First-principles data

Crystal; Space group; Theory; Result
Mn2 O16 P5; P2/c, No. 13; r²SCAN+U; "effective density of valence states at 300 K 2.5e+20 per cm³; distance to the next valence band of its spin 0.00 eV; distance to the valence top of the other spin 1.61 eV"
Cl2 I4 Rb2 Th1; C2/m, No. 12; r²SCAN+rVV10; "hole mass (along b) 1.2 m_e; hole mass (at 3° from [101]) 2.6 m_e; hole mass (at 22° from c) 5.5 m_e"
Al4 Ba1 Pd1; Pmma, No. 51; r2SCAN meta-GGA; formation energy -0.49 eV per atom
Ba1 Ga2 Zn1; R-3m, No. 166; r2SCAN meta-GGA; "width of hyperbolic range 0.15 eV; mean interband ε2 from 800 to 2500 nm 25"
Bi4 Pt3 Te2; P31m, No. 157; r²SCAN+rVV10; "states at the Fermi level per eV per atom of its element (Pt 5d) 0.16; states at the Fermi level per eV per atom of its element (Bi 6s) 0.026; states at the Fermi level per eV per atom of its element (Bi 6p) 0.44; states at the Fermi level per eV per atom of its element (Te 5s) 0.016; states at the Fermi level per eV per atom of its element (Te 5p) 0.42"
As2 Bi1 La4 Se1; P2/m, No. 10; r²SCAN+rVV10; "unscreened plasma energy of free electrons 3.10 eV; least unscreened plasma energy over polarisations 3.05 eV; lowest plasmon 0.92 eV; width of clear window above plasmon 0.13 eV; sunlight absorbed by an opaque piece 67 %; daylight through a 10 nm film 48 %"
Ca1 H7 Na5; Cmcm, No. 63; HSE06 hybrid DFT; calculated band gap 4.19 eV
C8H6O2; P2_1/c, No. 14; r²SCAN+rVV10; electron effective mass 4.70 electron masses